Within r2SCAN+rVV10, C12H12Dy2N2O16(101) [#2] (half a plane of H termination above O) is found to have a surface energy σ of 0.30 J m⁻². Within r2SCAN with HSE06 band edges, O vacancy in Ruddlesden-Popper Sr2HfO4 [I4/mmm] (site 4e at 0 0 0.16, in the growth that favours it most) (remark: further charges may be stable; The perfect crystal gains by a distortion that a defect or a carrier set off in another calculation, so it is probably unstable at 0 K, and these numbers are for the undistorted form) is found to have a formation energy with the Fermi level at midgap of -1.67 eV. Within r2SCAN with HSE06 band edges, interstitial Cr in K3MnCrO8 [R3m] (in equilibrium with the phases into which the crystal would decompose) (remark: further charges may be stable) is found to have a formation energy with the Fermi level at midgap of 4.57 eV. The (001) surface of Pt2CuIn [P4/mmm] (ending in CuIn over 2 Pt and, on the other side, ending in 2 Pt over CuIn) was studied in r²SCAN, where its average surface energy equals 1.79 J m⁻² and its tensile surface stress averaged over both faces and all in-plane directions equals 2.2 N/m. Scandium-site manganese (Mn_Sc) in Ga5Sc3O12 [#230] was studied in r2SCAN with HSE06 band edges (remark: further charges may be stable), where its number of singly occupied orbitals in the +2 charge state equals 4, its number of singly occupied orbitals in the +1 charge state equals 3, its number of singly occupied orbitals in the 0 charge state equals 4 and its number of singly occupied orbitals in the -1 charge state equals 5. A randomly substituted solid solution of HfN0.233C0.767 [#225] was studied in r²SCAN, where its heat of formation equals -1.33 eV/atom. Within r2SCAN+U, a randomly substituted solid solution of Ti2.5V1.5O7 [#1] is found to have a ΔH_mix of -48.6 meV/atom, an interaction parameter Ω of -0.570 eV per shared site, a net spin magnetization of 0.32 μB/atom, a crystal density of 4.40 g/cm^3 and a relative volume deviation from Vegard's law of 0.4 %. A neutral Cu vacancy in CuRh2O4 [I41/amd] (Cu-rich) was studied in r²SCAN, where its formation energy before relaxation equals 1.94 eV and its ΔM_tot equals 1 Bohr magnetons. Within r²SCAN, the (11-20) surface of Na2PtC2 [P-3m1] (ending in Na2PtC2 over Na2PtC2) is found to have a WF of 3.55 eV. The (001) surface of CH5B9Br5Cs [P4/nmm] (ending in H over C, 4 H, 4 B and 4 B, from the bulk band edges) was studied in r2SCAN+rVV10, where its electron affinity χ equals 2.42 eV. PtDyP(0001) [#187] (half a plane of Dy termination above PtP) was studied in r²SCAN, where its change in distance of the outermost Dy atoms from the slab midplane on relaxation equals -0.42 Å. Within r2SCAN with HSE06 band edges, an yttrium self-interstitial (Y_i) in 2H delafossite CuYO2 (under the most favorable growth conditions for the defect) is found to have a formation energy with the Fermi level at midgap of 6.59 eV. olivine-type Ca2SiSe4(100) (Ca termination above 2 Se) was studied in r2SCAN+rVV10, where its change in distance of the outermost Ca atoms from the slab midplane on relaxation equals -1.44 Å. Within r²SCAN, the (001) surface of CaGeO3 wollastonite [P-1] (ending in O over Ca and GeO) is found to have a change in distance of the outermost O atoms from the slab midplane on relaxation of -0.18 Å. Interstitial N in HfO2 [Pca21] (in the growth that favours it most) was studied in r2SCAN with HSE06 band edges (remark: further charges may be stable), where its formation energy with the Fermi level at midgap equals 5.29 eV. Selenium-site phosphorus (P_Se) in BaSe3 [#113] (Wyckoff position 2c at (0, 0.5, 0.17)) was studied in r2SCAN+rVV10 with HSE06 band edges, where its (+/0) defect level above the top of the valence band equals 0.23 eV, its (+/0) defect level below the bottom of the conduction band equals 1.69 eV, its (0/−) defect level above the top of the valence band equals 0.92 eV and its (0/−) defect level below the bottom of the conduction band equals 0.99 eV.